Computed values

At the HSE level, an O vacancy with 2 added F near the a-SiO2/a-InGaZnO4 interface (model 2) (3.2 Å into the amorphous InGaZnO4 from interface 1) (remark: one site in one model; a nearby site is lower; a lower state of another sort isn't counted; a lower structure may be missing; includes a wider rearrangement of the stack; not checked against measurements) shows a binding energy of 2 F atoms relative to separate interstitials 7.0 Å into amorphous InGaZnO4 (positive if bound), Fermi level at the amorphous InGaZnO4 valence-band edge of 3.53 eV.